DFT results

r2SCAN+U run on RbCaCeBr₆ (space group P-31c) finished: mean Bader charge (Rb) = 0.88 e, mean Bader charge (Ca) = 1.57 e, mean Bader charge (Ce) = 2.01 e, mean Bader charge (Br) = -0.74 e